When a (110)-oriented surface of chalcopyrite InLiTe2 (9.2 Å slab) is calculated with PET-OMat-S (machine-learned potential), the surface formation energy is 0.28 J m-2.
We ran DFT-r2SCAN on a (10-10)-oriented surface of Li2HCl (R-3m) (3.8 Å slab) and found that its surface formation energy is 0.30 J m-2.
When the (010) surface of Zr2CSi (Pmc21) (5.0 Å film) is calculated with DFT-r2SCAN, the surface formation energy is 2.13 J m-2.
We ran DFT-r2SCAN on the (11-20) surface of YScInN3 (P3m1) (10.1 Å film) and found that its surface formation energy is 2.15 J m-2.
We ran MACE-MPA-0 (machine-learned potential) on the (11-20) surface of HfTiC2 (R-3m) (4.8 Å film) and found that its surface formation energy is 3.29 J m-2.
We ran DFT-PBEsol on a (010)-oriented surface of In2MoWAs2 (C2/m) (8.3 Å slab) and found that its surface formation energy is 1.12 J m-2.
We ran DFT (LDA) on a (10-10)-oriented surface of 6H-ZnS (7.8 Å slab) (remark: doubtful: it includes the strain energy of another functional's geometry) and found that its surface formation energy is 1.06 J m-2.
When SiO2 (amorphous) is measured, the mean surface energy is 0.27 J/m² (surface enthalpy). We ran DFT-PBE on the (100) surface of alpha-cristobalite SiO2 (P41212) (5.0 Å film) and found that its surface formation energy is 0.67 J m-2.
When a (11-20)-oriented surface of NiPtFe (P3m1) (4.0 Å slab) is calculated with SevenNet-0 (machine-learned potential), the surface formation energy is 1.87 J m-2.
We ran DFT-PBE on a (110)-oriented surface of cubic CdTe (11.7 Å slab) and found that its surface formation energy is 0.21 J m-2.
We ran DFT-PBE on a (11-20)-oriented surface of SnCdS3 (R-3) (9.9 Å slab) and found that its surface formation energy is 0.26 J m-2.
When the (001) surface of TaNbW2 (C2/c) (9.2 Å film) is calculated with DFT (LDA) (remark: doubtful: it includes the strain energy of another functional's geometry), the surface formation energy is 3.30 J m-2.
When a (110)-oriented surface of zinc-blende AlP (F-43m) (3.9 Å slab) is calculated with CHGNet 0.3.0 (machine-learned potential), the surface formation energy is 0.57 J m-2.
When a (001)-oriented surface of MgGeO3 (C2/m) (6.2 Å slab) is calculated with MACE-MPA-0 (machine-learned potential), the surface formation energy is 0.59 J m-2.
In the lab, the (001) surface of MgO (Fm-3m) shows a surface energy of 1.2 J/m² (rock-salt, (001) face). When the (001) surface of MgO (Fm-3m) (17.0 Å film) is calculated with DFT-PBE, the surface formation energy is 0.88 J m-2.
We ran DFT-r2SCAN on a (110)-oriented surface of Al3Pt2Nb (Pmc2_1) (3.7 Å slab) (remark: doubtful: it includes the strain energy of another functional's geometry) and found that its surface formation energy is 1.75 J m-2.
We ran DFT-PBE on the (110) surface of zinc-blende GaN (F-43m) (8.0 Å film) and found that its surface formation energy is 1.72 J m-2.
When a (100)-oriented surface of TiHfN (Cmmm) (13.9 Å slab) is calculated with revPBE (remark: doubtful: it includes the strain energy of another functional's geometry), the surface formation energy is 2.09 J m-2.
When a (001)-oriented surface of Sn2Ni3Sb2 (C2/m) (10.2 Å slab) is calculated with PET-OMat-S (machine-learned potential), the surface formation energy is 0.68 J m-2.
We ran PW91 on a (010)-oriented surface of GaV3 (Cmmm) (4.2 Å slab) and found that its surface formation energy is 1.81 J m-2.
We ran MACE-MPA-0 (machine-learned potential) on a (100)-oriented surface of PbSiGe2 (Pmn2_1) (6.3 Å slab) and found that its surface formation energy is 0.51 J m-2.
When a (11-20)-oriented surface of Al2InP3 (P3m1) (5.9 Å slab) is calculated with PET-OMAD-S+D3(BJ) (machine-learned potential), the surface formation energy is 1.18 J m-2.
When the (100) surface of Zn3S2Se (Imm2) (5.8 Å film) is calculated with PBE+D4 (remark: doubtful: it includes the strain energy of another functional's geometry), the surface formation energy is 0.64 J m-2.
We ran vdW-DF-C09 on a (0001)-oriented surface of C40 NbSi2 (P6_422) (4.4 Å slab) (remark: doubtful: it includes the strain energy of another functional's geometry) and found that its surface formation energy is 2.58 J m-2.